Calculated properties

1. body-centered cubic Mo: PBE bulk modulus B 260 GPa [measured: bulk modulus 261.2 GPa (bcc, polycrystal, 298 K)]
2. BaSnO2 in No. 160: PBE (remark: doubtful) mean nearest-neighbour distance 2.277 angstrom